Simulation summary

| Formula | Space group | Theory | Result |
|---|---|---|---|
| Cd8Sn4Ge4AsP15 | P1 | r²SCANh | computed fundamental gap including spin–orbit effects 1.46 eV; crystallographic density D_x 4.77 g/cm^3; decomposition energy ΔE_d (compound minus competing phases) 6 meV atom⁻¹ |
| K2PdS2 | Immm | r²SCAN+rVV10 | crystallographic density D_x 3.50 g/cm^3; decomposition energy ΔE_d (compound minus competing phases) -83 meV atom⁻¹; atomisation energy per atom 3.57 eV atom⁻¹ |